Relaxed structures from a DFT study of these cases:
- solid Ni(C14H20Si2) (C14H20Si2 has SMILES C[Si](C)(c1ccc[cH-]1)[Si](C)(C)[c-]1cccc1); molecular crystal
- gaseous Ni(C14H20Si2) (C14H20Si2 has SMILES C[Si](C)(c1ccc[cH-]1)[Si](C)(C)[c-]1cccc1)

They can include metastable forms, forms that only their symmetry keeps from distorting, and reference structures, such as a clean host or a free molecule. Many lattices were held, and may come from another functional.

The crystal (Ni(C14H20Si2), net moment 16 μB), relaxed in rev-vdW-DF2 with the lattice free:
{"group": "P2_1/c", "cell": {"a": 8.114, "b": 16.666, "c": 21.372, "beta": 90.36}, "sites": [["C", "4e", 0.0091, 0.7476, 0.6765], ["C", "4e", 0.0409, 0.0776, 0.5983], ["C", "4e", 0.0638, 0.0424, 0.8305], ["C", "4e", 0.064, 0.6718, 0.1863], ["C", "4e", 0.0908, 0.6959, 0.7212], ["C", "4e", 0.1053, 0.6352, 0.5107], ["C", "4e", 0.1333, 0.2297, 0.1355], ["C", "4e", 0.1801, 0.6723, 0.2368], ["C", "4e", 0.1872, 0.1529, 0.1574], ["C", "4e", 0.1964, 0.7469, 0.7581], ["C", "4e", 0.214, 0.2086, 0.6717], ["C", "4e", 0.2193, 0.5321, 0.7687], ["C", "4e", 0.2283, 0.6633, 0.0218], ["C", "4e", 0.2568, 0.1351, 0.4331], ["C", "4e", 0.2652, 0.2135, 0.4599], ["C", "4e", 0.2835, 0.583, 0.0122], ["C", "4e", 0.3023, 0.1661, 0.2073], ["C", "4e", 0.3025, 0.7147, 0.9757], ["C", "4e", 0.3152, 0.0758, 0.9888], ["C", "4e", 0.3184, 0.2495, 0.716], ["C", "4e", 0.3396, 0.0338, 0.6838], ["C", "4e", 0.3432, 0.6315, 0.3982], ["C", "4e", 0.3686, 0.1326, 0.3816], ["C", "4e", 0.3823, 0.2391, 0.9255], ["C", "4e", 0.3925, 0.5831, 0.9599], ["C", "4e", 0.4042, 0.6637, 0.9374], ["C", "4e", 0.4406, 0.5906, 0.6229], ["C", "4e", 0.4452, 0.2094, 0.3769], ["H", "4e", 0.0016, 0.0143, 0.5958], ["H", "4e", 0.0027, 0.6496, 0.4786], ["H", "4e", 0.0236, 0.6195, 0.1597], ["H", "4e", 0.0247, 0.5398, 0.6306], ["H", "4e", 0.0415, 0.2404, 0.0989], ["H", "4e", 0.0709, 0.6148, 0.9068], ["H", "4e", 0.0775, 0.6621, 0.5566], ["H", "4e", 0.0836, 0.2293, 0.8578], ["H", "4e", 0.1067, 0.519, 0.3208], ["H", "4e", 0.1078, 0.5694, 0.5166], ["H", "4e", 0.1203, 0.0901, 0.5577], ["H", "4e", 0.1468, 0.683, 0.0591], ["H", "4e", 0.1479, 0.0948, 0.1394], ["H", "4e", 0.1708, 0.0778, 0.8466], ["H", "4e", 0.1798, 0.0857, 0.4491], ["H", "4e", 0.1822, 0.0286, 0.2835], ["H", "4e", 0.1974, 0.2333, 0.501], ["H", "4e", 0.2085, 0.0641, 0.958], ["H", "4e", 0.2373, 0.6465, 0.3678], ["H", "4e", 0.2449, 0.6205, 0.2559], ["H", "4e", 0.2486, 0.5307, 0.0395], ["H", "4e", 0.2706, 0.1051, 0.0317], ["H", "4e", 0.2731, 0.7275, 0.7975], ["H", "4e", 0.2762, 0.5622, 0.8095], ["H", "4e", 0.3079, 0.5297, 0.1755], ["H", "4e", 0.3133, 0.5263, 0.732], ["H", "4e", 0.3476, 0.6293, 0.6454], ["H", "4e", 0.3568, 0.5657, 0.3989], ["H", "4e", 0.3662, 0.1199, 0.234], ["H", "4e", 0.3685, 0.0176, 0.0026], ["H", "4e", 0.381, 0.5328, 0.6118], ["H", "4e", 0.3916, 0.0811, 0.3516], ["H", "4e", 0.3921, 0.0387, 0.7314], ["H", "4e", 0.3936, 0.2207, 0.752], ["H", "4e", 0.437, 0.0505, 0.6506], ["H", "4e", 0.4547, 0.5305, 0.9412], ["H", "4e", 0.4552, 0.6569, 0.377], ["H", "4e", 0.4593, 0.7253, 0.1566], ["H", "4e", 0.4605, 0.0791, 0.8425], ["H", "4e", 0.4826, 0.6839, 0.8992], ["Ni", "4e", 0.061, 0.2159, 0.2313], ["Ni", "4e", 0.4935, 0.6582, 0.0333], ["Si", "4e", 0.0329, 0.5897, 0.7411], ["Si", "4e", 0.1524, 0.1001, 0.6739], ["Si", "4e", 0.3078, 0.6725, 0.4792], ["Si", "4e", 0.4753, 0.1405, 0.9497]]}

A free molecule (14 C, 20 H, 1 Ni and 2 Si atoms, net moment 2 μB), relaxed in rev-vdW-DF2:
37
pbc="F F F"
H -2.684 2.87 -0.366
H -2.911 1.444 0.677
H -3.483 1.408 -1.004
H -0.612 2.814 -2.698
H -1.373 1.351 -3.377
H 0.364 1.357 -3.007
H -0.382 -3.146 -2.352
H 0.48 -1.663 -2.832
H -1.251 -1.833 -3.193
H -3.36 -1.777 -0.819
H -2.795 -1.575 0.852
H -2.454 -3.09 -0.021
H 3.534 2.156 1.278
H 1.735 2.204 3.302
H 3.684 -1.717 1.502
H 1.885 -1.669 3.526
H 2.19 1.744 -1.024
H -0.717 1.822 2.247
H 2.321 -1.677 -0.825
H -0.586 -1.6 2.446
C -2.673 1.768 -0.348
C -0.619 1.713 -2.66
C -0.474 -2.051 -2.442
C -2.528 -1.996 -0.13
C 2.458 2.037 1.18
C 1.509 2.062 2.247
C 2.601 -1.692 1.396
C 1.653 -1.667 2.464
C 1.74 1.831 -0.036
C 0.213 1.871 1.683
C 1.876 -1.684 0.168
C 0.348 -1.643 1.887
C 0.335 1.722 0.256
C 0.464 -1.65 0.452
Si -0.998 1.103 -0.913
Si -0.907 -1.275 -0.775
Ni 1.418 0.128 1.257

A free molecule (14 C, 20 H, 1 Ni and 2 Si atoms, net moment 2 μB), relaxed in rev-vdW-DF2:
37
pbc="F F F"
H -2.668 2.894 -0.535
H -2.958 1.507 0.545
H -3.456 1.419 -1.158
H -0.477 2.751 -2.749
H -1.236 1.287 -3.428
H 0.482 1.267 -2.979
H -1.373 -1.898 -3.132
H -0.508 -3.209 -2.286
H 0.374 -1.764 -2.84
H -2.748 -1.492 0.966
H -2.465 -3.043 0.136
H -3.382 -1.745 -0.674
H 3.469 2.227 1.371
H 1.626 2.175 3.355
H 3.735 -1.643 1.407
H 1.988 -1.685 3.476
H 2.188 1.83 -0.969
H -0.791 1.747 2.237
H 2.314 -1.596 -0.885
H -0.51 -1.663 2.459
C -2.672 1.793 -0.48
C -0.508 1.651 -2.686
C -0.575 -2.115 -2.404
C -2.527 -1.953 -0.01
C 2.399 2.079 1.246
C 1.427 2.053 2.292
C 2.65 -1.648 1.328
C 1.729 -1.67 2.419
C 1.715 1.881 0.011
C 0.149 1.838 1.695
C 1.894 -1.635 0.119
C 0.41 -1.67 1.876
C 0.307 1.725 0.268
C 0.49 -1.646 0.439
Si -0.981 1.093 -0.945
Si -0.922 -1.282 -0.745
Ni 1.415 0.14 1.256
